DFT results

We ran DFT-PBEsol on MnFePtNi9 (space group P4mm, no. 99) (remark: doubtful: it includes the strain energy of another functional's geometry) and found that its formation energy is -0.06 eV/atom.

We ran PET-OMat-S (machine-learned potential) on ZrSiC2 (space group P3m1) (remark: without LO-TO splitting) and found that its highest zone-center phonon frequency is 836 cm-1.

We ran PBE0@PBE on Sb2SSeTe (space group R3m, no. 160) and found that its calculated band gap is 1.11 eV.

We ran DFT-PBEsol on CoWP (space group Pnma, no. 62) (strained +3.6% in shear between [001] and [100]) (remark: doubtful: the average over energy may be far from the value at the Fermi level itself, and can even change the other way) and found that its density of states within about 0.4 eV of the Fermi level is 0.618 states/eV per atom.